[TASK on r2SCAN+rVV10 geometries] a shorted capacitor of tetragonal (P4mm) KNbO3 (001) between TiN(001) electrodes, 17 cation planes thick, ending in NbO2, rock-salt TiN strained to fit the film, abrupt single-domain model (remark: not checked against measurements; the electrode is strained by up to 6.0%; sensitive to the k-mesh; carriers spilled into the film in r2SCAN+rVV10, so barriers and fields reflect a pinned band edge, not the interface): E⊥ in the film (normal to the film plane, negative if opposing P) = -0.1 MV/cm
[HSE06 on r2SCAN geometries] amorphous InGaZnO4 of low density (5.24 g/cm³), O atom (bonded to 2 Ga and 1 Zn; to 2 Ga and 2 Zn without the defect; 2.74 Å from the defect) at an O vacancy holding one H (charge -1; as H on metal; the missing O was bonded to 2 Ga and 1 Zn; nearest metals Ga at 1.7 Å, Ga at 1.8 Å, Zn at 3.1 Å, Zn at 3.3 Å and In at 3.4 Å) (remark: such values missed their lab check; a learned potential made the glass; metals trap two of the electrons, and in HSE06 such forms are almost never as stable as charge +1): C_Q (e²qQ/h) of ¹⁷O = -4.30 MHz
[DFT (r2SCAN)] amorphous In-Zn oxide (In:Zn = 1:5), Zn atom (bonded to 4 O; 2.71 Å from the defect) at interstitial H (charge -1; as a hydroxyl; nearest metals Zn at 2.4 Å, Zn at 2.5 Å, In at 2.6 Å, Zn at 2.7 Å and In at 2.9 Å) (remark: such values missed their lab check; a learned potential made the glass; it may ionize in a larger cell; metals trap two of the electrons, and in HSE06 such forms are almost never as stable as charge +1): C_Q (e²qQ/h) of ⁶⁷Zn = 28.1 MHz, asymmetry parameter η of the electric field gradient tensor = 0.18
[TASK] hydrogen interstitial near the interface of nitrided SiO2 on polar 4H-SiC surfaces, 1.5 Å into the amorphous SiO2 from interface 1, the Si face, (0001), of 4H-SiC against nitrided SiO2, bonded to 1 C at charge +2, bonded to 1 C at charge -1 (remark: one site in one model; includes a wider rearrangement of the stack; not converged with the cell's size; the same calculation in HSE06 missed its lab check): E(+1/0) − EV in terms of the 4H-SiC valence band edge = 1.21 eV
[HSE06-D3//r2SCAN+rVV10] EtSH adsorbed on bare Si0.5Ge0.5(100), with buckled dimers (p(2×2)), coverage 0.82 × 10¹⁴ cm⁻², molecular state (remark: the same calculation in r2SCAN+rVV10 missed its lab check; one random arrangement of the alloy): energy of adsorption, negative when adsorption is favorable = -1.49 eV
[CCSD(T)//ωB97X-D3(BJ)] Sn(NH2) + F⁺ + 2e⁻ channel in the electron ionization of gas-phase SnF(NH2) (remark: not checked against measurements): thermochemical threshold Eth(0 K) = 22.58 eV
[HSE06 (partly with r2SCAN force constants) + T-matrix and Boltzmann transport] magnesium oxide (space group Fm-3m, No. 225), K at the Mg position (K(Mg)), charge state -1, free-carrier scattering neglected (remark: the same calculation in r2SCAN missed its lab check on dopants that give free carriers; the defect's scattering is probably a little low): defect concentration giving ΔκL/κL,0 = −10% at 300 K = 3.5e+19 per cm³, defect concentration giving ΔκL/κL,0 = −50% at 300 K = 6.9e+20 per cm³
[a collision-limit estimate on PBE0-D3(BJ)] gas-phase reaction Te(NiPr2)2 → Te(NiPr2) + NiPr2 (remark: not checked against measurements): upper bound on log10(k∞/s⁻¹) at 200 °C = 3.8, upper bound on log10(k∞/s⁻¹) at 300 °C = 6.8, upper bound on log10(k∞/s⁻¹) at 400 °C = 8.9
[LAK on r2SCAN geometries] amorphous ternary oxide containing indium and gallium in a mole ratio of 1 to 2, In atom (neighbours O at 2.05, 2.05, 2.13, 2.19 and 2.23 Å; nearest metal Ga at 3.11 Å; 4.66 Å from the defect) at an O vacancy (charge +1; the missing O was bonded to 3 Ga; nearest metals Ga at 1.8 Å, Ga at 2.3 Å, Ga at 2.7 Å, Ga at 2.9 Å and Ga at 3.0 Å) (remark: not checked against measurements; a learned potential made the glass; it may ionize in a larger cell; the isotropic part lacks core polarization; this form is never the stable one in HSE06): ¹¹⁵In Fermi contact hyperfine coupling = 119 MHz, principal value of A(¹¹⁵In) with the smallest magnitude = 116 MHz, A_mid(¹¹⁵In) (hyperfine principal value of intermediate magnitude) = 117 MHz, principal ¹¹⁵In hyperfine coupling constant of greatest magnitude = 124 MHz
[RPBE//r2SCAN+rVV10] bare Al(111) following sulfur adsorption, 7.3 × 10¹⁴ cm⁻² S added, 0.83 nm² supercell (remark: a rebuilt layer, which a real surface needn't reach; r2SCAN+rVV10 missed its lab check on level shifts): E_vac − EF = 4.75 eV, work-function difference, modified minus unmodified surface = 0.73 eV
[r2SCAN+rVV10] Sc-substituted GaN in the rocksalt structure (Sc cation-site fraction 50%), unstressed, disorder represented by a single Ga24Sc24N48 quasirandom cell (remark: this method missed its lab check): relative energy (wurtzite phase = 0) = 94.2 meV per formula unit
[r2SCAN+rVV10//rev-vdW-DF2] Si2 on the Si-terminated (110) surface of Mo3Si (remark: the same calculation in rev-vdW-DF2 missed its lab check): formation energy referenced to gas-phase SiH4 and H2 = -1.09 eV
[PBEsol ΔSCF on r2SCAN+rVV10 geometries] clean NiAl(110) surface, F atom (bonded to 2 Al of the surface) of reacted CF2 (split into CF (on Al and Ni) and F (on Al)), at a coverage of 1.08/nm² (remark: not checked against measurements; other products may be lower): F 1s binding energy shift relative to F bonded to C in gas-phase CF2 (work function of the adsorbate-free surface added) = -5.85 eV
[DLPNO-CCSD(T)/CBS//B3LYP-D4 plus ωB97M-V/SMD solvation] reaction of the F⁻ anion with Si(OH)3–OSi(OH)3 (model compound for SiO2) that cleaves the Si–O linkage in water, 1 M etchant, 2 more waters treated explicitly, associative channel (remark: this method missed its lab check): maximum Gibbs energy rise from the reactants or any minimum to a later transition state at 25 °C = 54.0 kJ mol⁻¹, log10(k_Eyring/s⁻¹) per bond at 25 °C with 1 mol/L etchant = 3.3
[r2SCAN+rVV10] freestanding (111)-oriented HfO2 thin film 3 cation layers thick, cut from the ferroelectric orthorhombic Pca2_1 phase, P ∥ c, 4 H2O(ads) per face and 1 H⁺ transferred (+ face → − face) per 45 Å² cell (remark: not checked against measurements): d_avg(OH–cation) for 2-fold coordination at the negative polar surface = 2.19 Å, average QTAIM charge of OH with 2 cation neighbors at the surface with negative polarization charge = -0.70 e, mean Bader charge of H2O bound to no cations (at the polarization's negative face) = -0.02 e, average bond length of H2O coordinated to 1 cation on the negatively polarized surface = 2.32 Å, mean Bader charge on H2O bonded to 1 cation at the negative polar face = 0.01 e
[hybrid DFT (HSE06)] V_O in a-Ga-Zn-O (Ga:Zn = 1:2), 156-atom supercell, sample 6 (remark: a learned potential made the glass; not checked against measurements): Em (long-range, from the deepest site), q = +2 = 1.16 eV
[binary-encounter-Bethe (BEB) theory on Hartree-Fock orbitals with an ωB97M-V threshold] gaseous SiMe2(NHSiMe3), name: dimethyl(trimethylsilylamido)silicon (remark: not checked against measurements): Maxwellian electron-impact ionization rate coefficient at Te = 2 eV = 1.1e-15 m³/s, Maxwellian electron-impact ionization rate coefficient at Te = 3 eV = 5.9e-15 m³/s, Maxwellian electron-impact ionization rate coefficient at Te = 5 eV = 3.3e-14 m³/s, Maxwellian electron-impact ionization rate coefficient at Te = 10 eV = 1.6e-13 m³/s
[ωB97M-V//r2SCAN+rVV10] AlMe3-adsorbed Si(111) slab with one Cl atom on each top Si atom, coverage 0.87 per nm², reacted: split into AlC2H6Cl (with Cl from the surface, unbound) and CH3 (on Si), 1 Al-C bond opened (remark: not checked against measurements; counts from the monomer, though the vapour can be largely dimers; other products may be lower): reactive adsorption energy from the gas (negative if exothermic) = -1.52 eV
[detailed balance with unit sticking on optB88-vdW//rev-vdW-DF2] PF3 adsorbed on the Rh(211) surface (remark: the same calculation in rev-vdW-DF2 missed its lab check on binding energies): log10 of the desorption rate constant in s⁻¹ at 200 °C = -2.3, log10 of the desorption rate constant in s⁻¹ at 300 °C = 0.9, log10 of the desorption rate constant in s⁻¹ at 400 °C = 3.1
[r2SCAN with HSE06 band edges] ordered Ga0.125Al0.875N (space group Cm, No. 8), W at the Ga position (W(Ga)), ordered alloy, under the most favorable growth conditions for the defect, Δμ_W = 0 eV and Δμ_Ga = -0.27 eV relative to the elemental phases (remark: an unsure finite-size correction; not checked against measurements): E_form at the VBM (q = +3) = -3.59 eV, E_form at the VBM (q = -3) = 19.84 eV
[PBEsol ΔSCF on HSE06 geometries] SiO2/Si3N4 (model 2), O atom (bonded to 2 Si at 1.61 Å with an angle of 152°; 5.7 Å into the amorphous SiO2 from the interface) in a stack (remark: atoms' shifts narrowly missed their lab check; one small model of the interface): O 1s CLS vs. mean BE inside a-SiO2 = -0.14 eV, initial-state O 1s core-level shift with respect to the average line position inside the a-SiO2 = -0.12 eV, core-hole screening contribution to the O 1s shift with respect to the average line in the interior of the amorphous SiO2 = -0.02 eV
[r2SCAN-D4//ωB97X-D3(BJ)] WCl5 + HCOOH → W(HCOO)Cl4 + HCl (gas-phase protonolysis) (remark: the same calculation in ωB97M-V missed its lab check on activation energies; strong spin-orbit coupling is left out): enthalpy barrier at 298 K with respect to the free reactants on the doublet potential energy surface = 3.3 kJ mol⁻¹
[DFT (r2SCAN)] α-quartz silica, interstitial C (C(i)), lowest-energy configuration for each charge state (remark: the supercell may bias an open shell's anisotropy; not checked against measurements): rate of change of the formation energy with equibiaxial tensile strain in (001), charge -1, Fermi level at the top of the valence band = -61 meV/%, strain derivative of the defect formation energy for uniaxial stress along [100] (tensile strain positive), charge state -1, EF at the VBM, minimum over defect orientations = -54 meV/%, strain coefficient of the formation energy (tension positive) for uniaxial loading along [100] with free lateral relaxation, most positive over orientations, charge -1, Fermi level at EV = 6 meV/%
[rev-vdW-DF2 with HSE06 band edges] zinc-blende CdS (space group F-43m), interstitial Zn, with the pure elements as reservoirs (remark: a lower state may be missing; not checked against measurements): ΔHf (EF = E_VBM + Eg/2) = 0.17 eV, equilibrium charge state for a mid-gap Fermi level = 2 e